ordered Mg0.25Cd0.75Te (I-42m), In on the Cd site (site 1 of 2), 1 in 12 by PBEsol (remark: doubtful) -> net spin moment of the cell 0.500 μB, largest spin moment on one atom 0.114 μB
Nb8Pt, (110) surface slab, about 14 Å thick, with Ti for the outermost Nb by PBEsol -> work function 4.39 eV
Heusler TiCo2Al (Fm-3m), (110) surface, 8.1 Å film by LDA (remark: doubtful: it includes the strain energy of another functional's geometry) -> surface energy 2.58 J/m2
RbK2I3 (P-3m1) by r2SCAN -> formation energy -1.83 eV/atom
Cs2SrCdAs2 (P-4m2) by HSE06 -> lattice constant a 5.022 Å, lattice constant c 8.605 Å
LiLa2FeO6 (R-3), Se on the Fe site, 1 in 4 by N12 (remark: not the ground state) -> theoretical widest gap near the Fermi level 0.737 eV, theoretical gap between filled and empty levels 0.000 eV
SrCuO6I(11-20) surface (P312), 5.1 Å film by HISS -> magnetic moment 0.00 μB/atom
SrPtPd2As (C2/m), Ca on the Sr site, 1 in 6 by PET-OMat-S (machine-learned potential) -> substitution energy 0.01 eV